Calculated properties

Crystal	Symmetry	System	Functional	Result
InGaAs₂	P3m1, no. 156	on the lattice of InGaSb2	GGA-PBE	K0 14 GPa
NbWMo2Se8	P3m1	at 8 GPa	GGA-PBEsol	electronic DOS in a window of about ±0.4 eV centered on the Fermi energy 0.215 states/eV per atom
ScGaO₃	R32, no. 155	-	GGA-PBEsol	K0 200 GPa
WMo₃Te₈	Imm2, no. 44	-	HSEsol	theoretical direct gap Eg,dir 1.342 eV
Co₃NiSi₄	R3, no. 146	+3% biaxial strain in the (0001) plane	PET-OMat-S (machine-learned potential)	volume per atom 11.4 A^3/atom
TiNiCoAl	P4mm, no. 99	-	GGA-PBE	mass density 6.256 g/cm³; average nearest-neighbour interatomic distance 2.530 Å; cell length a 2.986 Å; unit-cell parameter c 5.730 Å; average Ni-site bond length (14 nearest neighbors) 2.725 Å
zinc silicon nitride	P3m1, no. 156	+2.25% biaxial strain in the (0001) plane	GGA-PBE	lattice strain Δd/d0 of the (0001) planes -0.931 %
Pb₂ZnO₃	C2/m, no. 12	-	r²SCAN	mass density 7.460 g/cm³; average nearest-neighbour interatomic distance 2.103 Å; cell length a 10.73 Å; lattice constant b 5.662 Å; unit-cell parameter c 8.157 Å; β (conventional cell) 108.5 °
Sc₂GeSiO₇	Cm, no. 8	-1.6% biaxial strain in the (001) plane	HSE	theoretical VBM–CBM gap 6.64 eV
cubic perovskite lead metastannate	-	-	vdW-DF-C09	me* 0.22 mₑ
Li2TaTe2	P-4m2	-	rSCAN	electronic DOS in a window of about ±0.2 eV centered on the Fermi energy 0.732 states/eV per atom
MnFePd₃Co₃	P2/m, no. 10	-	DFT-LDA	magnetization M 1.48 μB per atom
Sn5MgO6	P4mm	-	r²SCAN+D3(BJ)	volume per atom 17.3 A^3/atom
m-zirconia	-	-1% uniaxial strain along [001]	MACE-MPA-0 (machine-learned potential)	total energy per atom referenced to zero strain 0.796 meV per atom; tension-positive uniaxial stress -2.029 GPa
Al4PSb2As	Pmm2	-	DFT-LDA	volume per atom 24.6 A^3/atom
NbReS2Se2	R3m	+3% biaxial strain in the (0001) plane, other dimensions held	PBE+D3(BJ)	total energy per atom referenced to zero strain 20.48 meV per atom; ⟨σ∥⟩ (tension positive) 5.787 GPa